Simulation summary

r2SCAN predicts that Ca2Al3Ge (space group Pmm2) has an average volume of calcium atoms by Bader partitioning of 15.4 Å^3, an average volume of aluminum atoms by Bader partitioning of 21.3 Å^3 and an average volume of germanium atoms by Bader partitioning of 39.5 Å^3.
r2SCAN predicts that TaPd5Al4 (space group P4/mmm) has an average volume of tantalum atoms by Bader partitioning of 15.5 Å^3, an average volume of palladium atoms by Bader partitioning of 20.9 Å^3 and an average volume of aluminum atoms by Bader partitioning of 6.4 Å^3.
r2SCAN+rVV10 gives Nb4SiTe4 (space group Pbam) an average volume of niobium atoms by Bader partitioning of 15.2 Å^3, an average volume of silicon atoms by Bader partitioning of 14.8 Å^3 and an average volume of tellurium atoms by Bader partitioning of 40.0 Å^3.
r2SCAN predicts that Mg3ZnBi (space group P21/m) has an average volume of magnesium atoms by Bader partitioning of 8.6 Å^3, an average volume of zinc atoms by Bader partitioning of 33.2 Å^3 and an average volume of bismuth atoms by Bader partitioning of 55.9 Å^3.
r2SCAN predicts that CaAlGe2 (space group P-3m1) has an average volume of calcium atoms by Bader partitioning of 14.5 Å^3, an average volume of aluminum atoms by Bader partitioning of 8.6 Å^3 and an average volume of germanium atoms by Bader partitioning of 32.5 Å^3.
r2SCAN gives ScNiGa3 (space group Pnma) an average volume of scandium atoms by Bader partitioning of 12.2 Å^3, an average volume of nickel atoms by Bader partitioning of 14.4 Å^3 and an average volume of gallium atoms by Bader partitioning of 17.6 Å^3.
r2SCAN predicts that AlSnS2 (space group R-3m) has an average volume of aluminum atoms by Bader partitioning of 4.4 Å^3, an average volume of tin atoms by Bader partitioning of 28.6 Å^3 and an average volume of sulfur atoms by Bader partitioning of 25.8 Å^3.
r2SCAN gives MnFeAlB2 (space group Amm2) an average volume of manganese atoms by Bader partitioning of 11.1 Å^3, an average volume of iron atoms by Bader partitioning of 11.5 Å^3, an average volume of aluminum atoms by Bader partitioning of 6.5 Å^3 and an average volume of boron atoms by Bader partitioning of 8.4 Å^3.
r2SCAN+rVV10 predicts that BiCl3 (space group P-31m) has an average volume of bismuth atoms by Bader partitioning of 20.3 Å^3 and an average volume of chlorine atoms by Bader partitioning of 33.6 Å^3.
r2SCAN+rVV10 predicts that CaPb2Sn3Te6 (space group C2/m) has an average volume of calcium atoms by Bader partitioning of 15.2 Å^3, an average volume of lead atoms by Bader partitioning of 27.6 Å^3, an average volume of tin atoms by Bader partitioning of 25.7 Å^3 and an average volume of tellurium atoms by Bader partitioning of 41.0 Å^3.
r2SCAN+U gives CaMn(SO4)2 (space group C2/m) an average volume of calcium atoms by Bader partitioning of 12.4 Å^3, an average volume of manganese atoms by Bader partitioning of 10.1 Å^3, an average volume of sulfur atoms by Bader partitioning of 3.5 Å^3 and an average volume of oxygen atoms by Bader partitioning of 15.5 Å^3.
r2SCAN gives Mg8Ag (space group I4/mmm) an average volume of magnesium atoms by Bader partitioning of 17.6 Å^3 and an average volume of silver atoms by Bader partitioning of 51.7 Å^3.
r2SCAN gives BaCu4Al8 (space group I4/mmm) an average volume of barium atoms by Bader partitioning of 22.6 Å^3, an average volume of copper atoms by Bader partitioning of 17.7 Å^3 and an average volume of aluminum atoms by Bader partitioning of 14.4 Å^3.
r2SCAN predicts that YPd2F11 (space group I4/mcm) has an average volume of yttrium atoms by Bader partitioning of 12.1 Å^3, an average volume of palladium atoms by Bader partitioning of 10.4 Å^3 and an average volume of fluorine atoms by Bader partitioning of 13.5 Å^3.
r2SCAN+U predicts that Li4MnRhO6 (space group C2) has an average volume of lithium atoms by Bader partitioning of 2.9 Å^3, an average volume of manganese atoms by Bader partitioning of 6.6 Å^3, an average volume of rhodium atoms by Bader partitioning of 10.7 Å^3 and an average volume of oxygen atoms by Bader partitioning of 12.4 Å^3.
r2SCAN predicts that LaZrGa (space group P4/nmm) has an average volume of lanthanum atoms by Bader partitioning of 27.7 Å^3, an average volume of zirconium atoms by Bader partitioning of 20.1 Å^3 and an average volume of gallium atoms by Bader partitioning of 31.2 Å^3.